Simulation summary

Q: What does DFT-r2SCAN give for Sc6MnIn2 (P-62m)?
A: The mean field temperature is 1040 K, the Curie Weiss temperature is 1040 K and the magnon bandwidth is 254 meV.

Task: estimate the DFT-r2SCAN result for tetragonal Ag5OF4 (I4/m).
Answer: mean field temperature 208 K, Curie Weiss temperature 208 K and magnon bandwidth 224 meV

Task: estimate the DFT-r2SCAN result for orthorhombic BaCr2S4 (Pmmn).
Answer: mean field temperature 128 K and Curie Weiss temperature 124 K

Task: estimate the DFT-r2SCAN result for La3IrO7 (Cmcm).
Answer: mean field temperature 74 K, Curie Weiss temperature -95 K, magnon bandwidth 16 meV and fastest magnon speed 8.8 km/s

Task: estimate the r2SCAN+U result for rhombohedral Sr3V(BO3)3 (R-3).
Answer: mean field temperature 6.4 K, Curie Weiss temperature 6.4 K, magnon bandwidth 3.3 meV, spin wave stiffness 0.72 meV Å² and exchange stiffness 0.00 pJ/m

Q: What does DFT-r2SCAN give for cubic Cs2ZnPdF6 (Fm-3m)?
A: The mean field temperature is 38 K, the Curie Weiss temperature is -113 K, the magnon bandwidth is 20 meV and the fastest magnon speed is 13 km/s.

Q: What does DFT-r2SCAN give for hexagonal Ti3MnNi2Al3 (P-62m)?
A: The mean field temperature is 57 K and the magnon bandwidth is 186 meV.

Task: estimate the DFT-r2SCAN result for orthorhombic TlZnPdF6 (Imma).
Answer: mean field temperature 388 K and Curie Weiss temperature -428 K